Calculated properties

N2H4 on the (10-11) surface of ruthenium by RPBE//rev-vdW-DF2 (remark: the same calculation in rev-vdW-DF2 missed its lab check on binding energies) → harmonic free energy of adsorption at 10 Pa and 200 °C 0.33 eV, harmonic free energy of adsorption at 10 Pa and 300 °C 0.59 eV, harmonic free energy of adsorption at 10 Pa and 400 °C 0.85 eV
cyclo[CH2CH2CH2CH2CH2] adsorbed on Mo/N-terminated β-Mo2N(001) by optB88-vdW//rev-vdW-DF2 (remark: the same calculation in rev-vdW-DF2 missed its lab check on binding energies) → harmonic free energy of adsorption at 10 Pa and 200 °C 0.43 eV, harmonic free energy of adsorption at 10 Pa and 300 °C 0.67 eV, harmonic free energy of adsorption at 10 Pa and 400 °C 0.91 eV
CH3C(CH2)NH2 adsorbed on Si-terminated NiSi2(111) by optB88-vdW//rev-vdW-DF2 (remark: the same calculation in rev-vdW-DF2 missed its lab check on binding energies) → harmonic free energy of adsorption at 10 Pa and 200 °C 0.15 eV, harmonic free energy of adsorption at 10 Pa and 300 °C 0.41 eV, harmonic free energy of adsorption at 10 Pa and 400 °C 0.67 eV
CH3Cl adsorbed on the Si-terminated (112) surface of tetragonal MoSi2 by r²SCAN+rVV10//rev-vdW-DF2 (remark: the same calculation in rev-vdW-DF2 missed its lab check on binding energies) → harmonic free energy of adsorption at 10 Pa and 200 °C 0.62 eV, harmonic free energy of adsorption at 10 Pa and 300 °C 0.82 eV, harmonic free energy of adsorption at 10 Pa and 400 °C 1.01 eV
RhF3 adsorbed on Rh(111) by r²SCAN+rVV10//rev-vdW-DF2 (remark: the same calculation in rev-vdW-DF2 missed its lab check on binding energies; some starts fell apart, so it may be short-lived; the slab's lower magnetic state isn't used) → harmonic free energy of adsorption at 10 Pa and 200 °C -2.63 eV, harmonic free energy of adsorption at 10 Pa and 300 °C -2.35 eV, harmonic free energy of adsorption at 10 Pa and 400 °C -2.08 eV
Hhfac adsorbed on Ir(211), Hhfac: hexafluoroacetylacetone (enol) by rev-vdW-DF2 (remark: this method missed its lab check on binding energies) → harmonic free energy of adsorption at 10 Pa and 200 °C -0.93 eV, harmonic free energy of adsorption at 10 Pa and 300 °C -0.62 eV, harmonic free energy of adsorption at 10 Pa and 400 °C -0.32 eV
MoOI3 on the (321) surface of molybdenum by optB88-vdW//rev-vdW-DF2 (remark: the same calculation in rev-vdW-DF2 missed its lab check on binding energies; a pose with a barely broken bond is lower; some starts fell apart, so it may be short-lived) → harmonic free energy of adsorption at 10 Pa and 200 °C -5.78 eV, harmonic free energy of adsorption at 10 Pa and 300 °C -5.47 eV, harmonic free energy of adsorption at 10 Pa and 400 °C -5.16 eV
SiH3CH2CHCH2 adsorbed on RhSi(011) (MnP type, b < a < c setting) with Si termination by optB88-vdW//rev-vdW-DF2 (remark: the same calculation in rev-vdW-DF2 missed its lab check on binding energies) → harmonic free energy of adsorption at 10 Pa and 200 °C 0.30 eV, harmonic free energy of adsorption at 10 Pa and 300 °C 0.59 eV, harmonic free energy of adsorption at 10 Pa and 400 °C 0.88 eV
atomic Cl adsorbed on Si-terminated C54-TiSi2(111) by r²SCAN+rVV10//rev-vdW-DF2 (remark: the same calculation in rev-vdW-DF2 missed its lab check on binding energies) → harmonic free energy of adsorption at 10 Pa and 200 °C -2.34 eV, harmonic free energy of adsorption at 10 Pa and 300 °C -2.14 eV, harmonic free energy of adsorption at 10 Pa and 400 °C -1.93 eV
AlF adsorbed on the Al-terminated Al3Ta(110) surface by rev-vdW-DF2 (remark: this method missed its lab check on binding energies) → harmonic free energy of adsorption at 10 Pa and 200 °C -0.16 eV, harmonic free energy of adsorption at 10 Pa and 300 °C 0.06 eV, harmonic free energy of adsorption at 10 Pa and 400 °C 0.27 eV
AlI/CoAl(110) with mixed Al/Co termination by RPBE//rev-vdW-DF2 (remark: the same calculation in rev-vdW-DF2 missed its lab check on binding energies) → harmonic free energy of adsorption at 10 Pa and 200 °C -1.42 eV, harmonic free energy of adsorption at 10 Pa and 300 °C -1.17 eV, harmonic free energy of adsorption at 10 Pa and 400 °C -0.92 eV
C2H6 adsorbed on Ni(111) by rev-vdW-DF2 (remark: this method missed its lab check on binding energies) → harmonic free energy of adsorption at 10 Pa and 200 °C 0.71 eV, harmonic free energy of adsorption at 10 Pa and 300 °C 0.90 eV, harmonic free energy of adsorption at 10 Pa and 400 °C 1.08 eV